DFT results

At the r2SCAN level, SmLuO2(O2) in Cm, #8 (remark: 4f moments left out) shows a net spin moment of 0.00 Bohr magnetons per atom. According to r2SCAN, BaSrLa2O4 in P4/mmm, #123 has a net spin moment of 0.00 Bohr magnetons per atom. At the r2SCAN level, BaSrMg4N4 in P-3m1, #164 shows a net spin moment of 0.00 Bohr magnetons per atom. At the r2SCAN+D4 level, alpha-germanium monotelluride shows a net spin moment of 0.00 Bohr magnetons per atom. According to r2SCAN, CoMnSe2 in P-4m2, #115 has a net spin moment of 0.00 Bohr magnetons per atom. According to HSE06, Li2CaNb4O8 in P-62m, #189 has a net spin moment of 0.00 Bohr magnetons per atom. At the r2SCAN level, mercury dichloride in Pnnm, #58 shows a net spin moment of 0.00 Bohr magnetons per atom. According to r2SCAN, SrGaAsTe in Cmc21 has a net spin moment of 0.00 Bohr magnetons per atom.